DFT results

Calculations on the third TS of the aqueous SiF3-OSiH3 + HF reaction (Si-O bond-breaking pathway, cluster model of SiO2) (6 further explicit waters, etchant at 1 mol/L, associative path; at this point: H transfer) with ωB97M-V/SMD//B3LYP-D4 yield a Si-O Wiberg bond order (bond to the leaving group) of 0.45, an intrinsic atomic orbital charge on the central Si of 1.98 e and an intrinsic atomic orbital charge on the leaving O of -0.90 e.
Calculations on the pre-abstraction complex for CoH(PF3)4 + CH3 → Co(PF3)4 + CH4 (gas phase) (multiplicity = 2) with PW6B95-D3(BJ)//ωB97X-D3(BJ) (remark: not checked against measurements) yield an enthalpy at 298 K relative to the separated reactants of -9.1 kJ/mol.
With harmonic transition-state theory on RPBE//rev-vdW-DF2, we obtain for Si2H6* → SiH3SiH2* + H* on Ru(10-15) precovered with 8.9 O/nm² (supercell area of 1.35 nm²) (remark: the layer rearranges into a higher form than its reference, and a lower one may exist; an adsorbate has partly split; an adsorbed state may be short-lived; the search may have missed a lower arrangement of the layer; the barrier may be too low, as DFT didn't follow the whole path) a log10 of the backward rate constant in s⁻¹ (300 °C, per site at unit coverages) of 7.6.
With PBEsol ΔSCF on r²SCAN+rVV10 geometries, we obtain for a C atom (in C5H9O2; bonded to 3 H and C; one of 3 alike) of reacted tBuCOOH (split into C5H9O2 (on Zr) and H (on O)) on hydroxylated monoclinic ZrO2(-111), with 4.5 bridging OH per nm² (coverage 0.75 per nm²) (remark: not checked against measurements; other products may be lower) a core-level C 1s binding-energy shift (relative to C bonded to 3 H and C in gaseous tBuCOOH, a mean over 3 such atoms) of -0.86 eV.
Calculations on Al at the Hf position neighboring Si at the Hf position in ordered Hf0.5Zr0.5O2 in No. 7 (polar orthorhombic phase, Hf and Zr in alternate (001) planes, charge 0, spin 1/2, about C1 symmetry, nucleus: Al with 6 O at 1.83 to 2.08 Å, part of the defect, 1.83 Å from the atom with the most spin) with r²SCAN on HSE06 geometries (remark: a lower, rearranged state exists; the isotropic part lacks core polarization) yield an isotropic ²⁷Al hyperfine coupling a of -27.2 MHz and an axial ²⁷Al hyperfine coupling b (A∥ = a + 2b) of 1.24 MHz.
Calculations on a single O2 molecule in an interstitial position in amorphous InGaZnO4 cooled from the melt at 270 K/ps with hybrid DFT (HSE06) (remark: a learned potential made the glass; not checked against measurements; it may sooner change its charge at most sites; a lower hop is often missed; one hop doesn't show how mobile it is) yield a standard deviation over sites beside voids of the lowest single-hop barrier (charge 0, O2 moves to another place) of 1.52 eV.
With r²SCAN+rVV10, we obtain for one triplet O2 molecule in amorphous Al3O3N (at one cell's lowest site, centred 2.15 Å from the nearest atom of the undisturbed glass, closest contact O to Al 1.95 Å, at rest) (remark: a learned potential made the glass; bonds of the glass change; the search can miss sites where the gas takes an electron or reacts; the gas is partly an ion, which semilocal DFT favours; some of the gas's spin passes to the glass) a harmonic wavenumber of the guest with the glass held still (highest mode) of 1150 cm-1, a harmonic wavenumber of the guest with the glass held still (2nd highest mode) of 560 cm-1, a harmonic wavenumber of the guest with the glass held still (3rd highest mode) of 390 cm-1, a harmonic wavenumber of the guest with the glass held still (4th highest mode) of 320 cm-1, a harmonic wavenumber of the guest with the glass held still (5th highest mode) of 300 cm-1 and a harmonic wavenumber of the guest with the glass held still (6th highest mode) of 200 cm-1.
With TASK, we obtain for interstitial O near the interface of SiO2 on the polar faces of Al0.25Ga0.75N (0.4 Å into the amorphous SiO2 from interface 2, the N face, (000-1), of Al0.25Ga0.75N against SiO2, bonded to 1 N + 1 Si at charge +1, bonded to 1 Al + 1 Ga + 1 Si at charge -2) (remark: one site in one model; not converged with the cell's size; the same calculation in HSE06 missed its lab check) a transition level above valence band of Al0.25Ga0.75N (0/-2) of 2.21 eV.